[DFT (PBE)] Ge1 Li1 Lu1 Pt1 (space group F-43m, #216): formation energy = -0.82 eV/atom